Computed values

LiScZrTe4 (space group P3m1) was studied in r²SCAN+D4, where its exfoliation energy (E_exf) equals 21.0 meV/Å² and its E_exf (no vdW term) equals 10.3 meV/Å².

GdOI (space group P4/nmm) was studied in r²SCAN+rVV10, where its exfoliation energy (E_exf) equals 16.2 meV/Å².